DFT results

| Compound | Symmetry | Case | Method | Remark | Defect formation enthalpy ΔHf [eV] |
|---|---|---|---|---|---|
| rhombohedral Hf₂CS | R3̄m, rhombohedral | neutral H interstitial defect (Hᵢ), vs. pure elements, 28 atoms/cell | DFT-PBE | - | 0.90 |
| rhombohedral Ti₃Hf₂C₂N₃ | R3m, rhombohedral | neutral C vacancy (V_C) (site 2 of 2), vs. pure elements, 40 atoms/cell | DFT-PBEsol | - | 1.29 |
| LaGdH6 | R-3m | neutral Gd vacancy, 32-atom cell, from the pure elements | PET-OMat-S (machine-learned potential) | - | 6.60 |
| rhombohedral ordered Sc₀.₆Al₀.₄N | R3̄m, rhombohedral | neutral Sc vacancy (V_Sc) (site 1 of 2), vs. pure elements, 40 atoms/cell | DFT-PBEsol | - | 9.40 |
| trigonal NbVC (niobium vanadium carbide) | P3m1, trigonal | neutral vanadium vacancy (Vac_V), vs. pure elements, 27 atoms/cell | DFT-PBEsol | - | 4.59 |
| hexagonal NbMoB₄ (niobium molybdenum boride) | P6/mmm, hexagonal | neutral Mo vacancy (V_Mo), vs. pure elements, 24 atoms/cell | MACE-MPA-0 (machine-learned potential) | - | 0.96 |
| trigonal InGaAlP₃ (indium gallium aluminum phosphide) | P3m1, trigonal | neutral P-on-Al antisite defect (P_Al), vs. pure elements, 24 atoms/cell | PBE+D3(BJ) | doubtful: it includes the strain energy of another functional's geometry | 2.71 |
| SrScIr4 | F-43m | neutral Sr vacancy, 24-atom cell, from the pure elements | DFT-PBEsol | - | 2.11 |